At the DFT-PBEsol level, intermetallic TaNbAg3 (Cmcm, orthorhombic) shows a bulk modulus of 160 GPa.